Crystal; Symmetry; System; experimental value; Theory; Vacuum work function [eV]
MoN; P63/mmc; (11-20) surface, 4.2 Å film; MoN (phase not stated): work function 5.33 eV (capacitor top electrode material); DFT (LDA); 4.2
C40 TaSi2; P6422; (0001) surface, 6.6 Å film; TaSi2 (P6222): work function 4.71 eV (298 K); DFT-PBE; 4.2
rutile-type ruthenium(IV) oxide; -; (100) face, 8.9 Å thick film; RuO2 (P42/mnm): work function 5 eV (approximate, electrode); DFT-PBE; 5.7
zirconium monosulfide; -; (110) film, ~8 Å thick, outermost S replaced by Te; -; DFT-PBE; 3.9
Ni3Sn2Sb2 (nickel tin antimonide); C2/m, no. 12; (110) face, 11.3 Å thick film; -; DFT (LDA); 4.6
intermetallic CuBi2; I4/mcm, no. 140; (101) face, 6.6 Å thick film; -; DFT-PBE; 4.2
TiNiSi2 (titanium nickel silicide); Pmn21, no. 31; (100) face, 5.7 Å thick film; -; revPBE; 4.3
calcium diazenide; I4/mmm, no. 139; (100) face, 5.3 Å thick film; -; DFT-PBEsol; 2.6
NbTaCN; P3m1, no. 156; (11-20) face, 9.0 Å thick film; -; DFT-r2SCAN; 4.2
NbW2MoSi8; Cmmm; (010) surface, 11.9 Å film; -; DFT-PBE; 4.5
intermetallic Ru2Al3; -; (001) film, ~7 Å thick, outermost Al replaced by Ge; -; DFT-PBEsol; 4.5
Ni2GeSi; Pmc21; (010) surface, 16.8 Å film; -; DFT-PBE; 4.2